Simulation summary

| Crystal | Space group | Method | Remark | Result |
|---|---|---|---|---|
| silver indium germanide Ag$_{5}$InGe | P4/mmm, no. 123 | SCAN | - | calculated energy band gap 0.00 eV |
| V-Rh compound VRh | Pm$\bar{3}$m, no. 221 | BLYP | doubtful: the cell is unstable against strain in DFT | c$_{11}$ 133.8 GPa; c$_{12}$ 199.6 GPa; c$_{44}$ 69.69 GPa |